Simulation summary

According to r2SCAN, Ti4V4Fe15Si9 in R3m, no. 160 has a mean atomic volume of 11.0 Å³ per atom.
At the r2SCAN level, half-Heusler MnCoSb in F-43m shows a compression modulus of 103 GPa.
At the r2SCAN level, Cs4HgGa12Sb6P4 in R-3, no. 148 shows a ρ of 5.64 g/cm^3, an energy relative to the most stable decomposition products of 54 meV/atom and an E_coh of 2.81 eV atom⁻¹.
At the r2SCAN level, the (001) surface of Ruddlesden-Popper Sr2TiO4 in I4/mmm shows an E_vac − E_VBM of 4.18 eV.